Computed values

sulvanite-type Cu3TaS4 in #215, Cl substitutional on S, 25% Cl doping by DFT (PBEsol) → a 5.451 Å, ⟨d⟩ from the doped site to its 4 NNs 2.794 Å, relative change in mean atomic volume 0.631 %
AlGaAs2 in I-4m2, Si substituting for Al, 1 in 8 by DFT (PBE) → a 8.165 Å, cell parameter along the c axis 11.46 Å, ⟨d⟩ from the doped site to its 4 NNs 2.444 Å, relative change in mean atomic volume 0.350 %
Ga3AlSb2As2 in Pmm2, Ge substituting for As (next to 1 Al and 3 Ga), 25% Ge by r2SCAN meta-GGA → a 4.171 Å, b lattice parameter 8.354 Å, cell parameter along the c axis 11.88 Å, ⟨d⟩ from the doped site to its 4 NNs 2.473 Å, relative change in mean atomic volume 0.177 %
MoN in #194, C substitutional on N, site fraction 1/16 by r2SCAN meta-GGA → a 2.854 Å, cell parameter along the c axis 11.40 Å, ⟨d⟩ from the doped site to its 6 NNs 2.157 Å, relative change in mean atomic volume 0.247 %
TiSnSe4 in #156, Cr substitutional on Sn, site fraction 1/4 by rVV10 → a 3.731 Å, cell parameter along the c axis 12.11 Å, ⟨d⟩ from the doped site to its 6 NNs 2.553 Å, relative change in mean atomic volume -3.488 %
Th2Zn in #140, Cd substitutional on Zn, 12.5% Cd doping by r2SCAN meta-GGA → a 7.713 Å, cell parameter along the c axis 5.503 Å, ⟨d⟩ from the doped site to its 2 NNs 2.802 Å, relative change in mean atomic volume 1.380 %
BaSrZrGeO6 in #216, La substitutional on Ba, site fraction 1/4 by r2SCAN meta-GGA → a 8.006 Å, ⟨d⟩ from the doped site to its 12 NNs 2.760 Å, relative change in mean atomic volume -0.370 %
scotlandite (PbSO3), Tl substitutional on Pb, site fraction 1/6 by DFT (PBEsol) → a 4.479 Å, b lattice parameter 5.358 Å, cell parameter along the c axis 6.329 Å, ⟨d⟩ from the doped site to its 9 NNs 2.816 Å, relative change in mean atomic volume 0.926 %
Hf4Ti3IrSi8 in Pm by r2SCAN meta-GGA → a 6.561 Å, b lattice parameter 3.757 Å, cell parameter along the c axis 10.17 Å, density ρ 8.445 g cm⁻³, average nearest-neighbor distance 2.519 Å, ∠(a, c) of the conventional cell 91.02 degrees
NaCdSb in Pnma by r2SCAN meta-GGA → a 7.990 Å, b lattice parameter 4.741 Å, cell parameter along the c axis 8.532 Å
Ge4SSe2Te in #6 by r2SCAN+rVV10 → a 4.599 Å, b lattice parameter 3.836 Å, cell parameter along the c axis 11.01 Å
CdZnW2O8 in #3 by DFT (PBEsol) → a 4.838 Å, b lattice parameter 5.843 Å, cell parameter along the c axis 5.004 Å, density ρ 7.907 g cm⁻³, average nearest-neighbor distance 1.895 Å, ∠(a, c) of the conventional cell 91.02 degrees